Calculated properties

formula  symmetry  method  remark  result
trigonal copper aluminum fluoride (CuAlF6)  P-3  DFT-r2SCAN  doubtful  magnetic moment per atom 0.08 μB per atom
tetragonal Li5PSe  P4/mmm  OFR2  -  theoretical smallest direct gap 2.223 eV